First-principles data

At the DFT-r2SCAN level, the 36 Ga atoms in amorphous In-Ga-Zn oxide (In:Ga:Zn = 1:3:2) (defect-free, quenched sample 1) (remark: not checked against measurements; a learned potential made the glass) shows a std dev of initial-state ΔBE(Ga 1s) over atomic sites of 0.23 eV, a most negative Ga 1s core-level binding-energy shift from the average (initial-state approximation) of -0.51 eV and a highest initial-state Ga 1s core-level shift (CLS) with respect to the atoms' mean binding energy of 0.39 eV.